{"formula": "PbCl2-type europous chloride", "xc": "r2SCAN+rVV10", "average on-site harmonic force constant for europium [N/m]": 75, "average on-site harmonic force constant for chlorine [N/m]": 61}
{"formula": "orthorhombic Sr(OH)2·H2O", "sg": "Pmc21, #26", "xc": "r2SCAN+rVV10", "average on-site harmonic force constant for strontium [N/m]": 126, "average on-site harmonic force constant for oxygen [N/m]": 385, "average on-site harmonic force constant for hydrogen [N/m]": 252}
{"formula": "orthorhombic ZnMnCrS4", "sg": "Imma, #74", "xc": "DFT (r2SCAN)", "average on-site harmonic force constant for zinc [N/m]": 96, "average on-site harmonic force constant for manganese [N/m]": 140, "average on-site harmonic force constant for chromium [N/m]": 191, "average on-site harmonic force constant for sulfur [N/m]": 133}
{"formula": "tetragonal Cs2VF4", "sg": "I4/mmm, #139", "xc": "r2SCAN+U", "average on-site harmonic force constant for cesium [N/m]": 47, "average on-site harmonic force constant for vanadium [N/m]": 224, "average on-site harmonic force constant for fluorine [N/m]": 73}
{"formula": "orthorhombic MnPd2", "sg": "Pnma, #62", "xc": "DFT (r2SCAN)", "average on-site harmonic force constant for manganese [N/m]": 105, "average on-site harmonic force constant for palladium [N/m]": 131}
{"formula": "tetragonal NH4I", "sg": "P4/nmm, #129", "xc": "r2SCAN+rVV10", "average on-site harmonic force constant for nitrogen [N/m]": 994, "average on-site harmonic force constant for hydrogen [N/m]": 248, "average on-site harmonic force constant for iodine [N/m]": 33}
{"formula": "hexagonal MgRh6As4", "sg": "P-6m2, #187", "xc": "DFT (r2SCAN)", "average on-site harmonic force constant for magnesium [N/m]": 35, "average on-site harmonic force constant for rhodium [N/m]": 150, "average on-site harmonic force constant for arsenic [N/m]": 184}
{"formula": "orthorhombic LiNd2HO3", "sg": "Immm, #71", "xc": "DFT (r2SCAN)", "average on-site harmonic force constant for lithium [N/m]": 113, "average on-site harmonic force constant for neodymium [N/m]": 213, "average on-site harmonic force constant for oxygen [N/m]": 140, "average on-site harmonic force constant for hydrogen [N/m]": 73}
{"formula": "orthorhombic lanthanum dicyanamide", "sg": "Cmcm, #63", "xc": "DFT (r2SCAN)", "average on-site harmonic force constant for lanthanum [N/m]": 174, "average on-site harmonic force constant for carbon [N/m]": 941, "average on-site harmonic force constant for nitrogen [N/m]": 623}
{"formula": "MgGaAlO4", "sg": "P4122", "xc": "DFT (r2SCAN)", "average on-site harmonic force constant for magnesium [N/m]": 218, "average on-site harmonic force constant for gallium [N/m]": 304, "average on-site harmonic force constant for aluminum [N/m]": 374, "average on-site harmonic force constant for oxygen [N/m]": 254}
{"formula": "A15 Nb3Si", "xc": "DFT (r2SCAN)", "average on-site harmonic force constant for niobium [N/m]": 129, "average on-site harmonic force constant for silicon [N/m]": 111}
{"formula": "RhAsTe", "sg": "P213", "xc": "DFT (r2SCAN)", "average on-site harmonic force constant for rhodium [N/m]": 225, "average on-site harmonic force constant for arsenic [N/m]": 180, "average on-site harmonic force constant for tellurium [N/m]": 198}
{"formula": "MnV4O12", "sg": "C2", "xc": "r2SCAN+U", "average on-site harmonic force constant for manganese [N/m]": 393, "average on-site harmonic force constant for vanadium [N/m]": 719, "average on-site harmonic force constant for oxygen [N/m]": 257}
{"formula": "orthorhombic sodium monophosphide", "sg": "P212121, #19", "xc": "DFT (r2SCAN)", "average on-site harmonic force constant for sodium [N/m]": 34, "average on-site harmonic force constant for phosphorus [N/m]": 131}
{"formula": "rhombohedral LaCr4Se8", "sg": "R-3m, #166", "xc": "DFT (r2SCAN)", "average on-site harmonic force constant for lanthanum [N/m]": 80, "average on-site harmonic force constant for chromium [N/m]": 134, "average on-site harmonic force constant for selenium [N/m]": 108}
{"formula": "CdZnSi2P4", "sg": "I-4", "xc": "DFT (r2SCAN)", "average on-site harmonic force constant for cadmium [N/m]": 113, "average on-site harmonic force constant for zinc [N/m]": 101, "average on-site harmonic force constant for silicon [N/m]": 239, "average on-site harmonic force constant for phosphorus [N/m]": 201}
{"formula": "monoclinic Ca2Ti2SnO8", "sg": "C2/m, #12", "xc": "DFT (r2SCAN)", "average on-site harmonic force constant for calcium [N/m]": 135, "average on-site harmonic force constant for titanium [N/m]": 349, "average on-site harmonic force constant for tin [N/m]": 445, "average on-site harmonic force constant for oxygen [N/m]": 203}
{"formula": "GaS", "sg": "R-3m", "xc": "r2SCAN+rVV10", "average on-site harmonic force constant for gallium [N/m]": 170, "average on-site harmonic force constant for sulfur [N/m]": 151}
{"formula": "cubic Sm2Tc2O7", "sg": "Fd-3m, #227", "xc": "DFT (r2SCAN)", "average on-site harmonic force constant for samarium [N/m]": 203, "average on-site harmonic force constant for technetium [N/m]": 427, "average on-site harmonic force constant for oxygen [N/m]": 197}
{"formula": "orthorhombic NiCrTiS4", "sg": "Imma, #74", "xc": "DFT (r2SCAN)", "average on-site harmonic force constant for nickel [N/m]": 129, "average on-site harmonic force constant for chromium [N/m]": 169, "average on-site harmonic force constant for titanium [N/m]": 114, "average on-site harmonic force constant for sulfur [N/m]": 153}
{"formula": "Ti4GeSi3", "sg": "P21/m", "xc": "DFT (r2SCAN)", "average on-site harmonic force constant for titanium [N/m]": 183, "average on-site harmonic force constant for germanium [N/m]": 199, "average on-site harmonic force constant for silicon [N/m]": 203}
{"formula": "tetragonal zirconium bis(monohydrogen orthophosphate)", "sg": "I41cd, #110", "xc": "DFT (r2SCAN)", "average on-site harmonic force constant for zirconium [N/m]": 415, "average on-site harmonic force constant for hydrogen [N/m]": 270, "average on-site harmonic force constant for phosphorus [N/m]": 1050, "average on-site harmonic force constant for oxygen [N/m]": 401}
{"formula": "monoclinic Au3F8", "sg": "P21/c, #14", "xc": "r2SCAN+rVV10", "average on-site harmonic force constant for gold [N/m]": 437, "average on-site harmonic force constant for fluorine [N/m]": 147}
{"formula": "tetragonal CeFe2Si2", "sg": "I4/mmm, #139", "xc": "DFT (r2SCAN)", "average on-site harmonic force constant for cerium [N/m]": 145, "average on-site harmonic force constant for iron [N/m]": 131, "average on-site harmonic force constant for silicon [N/m]": 160}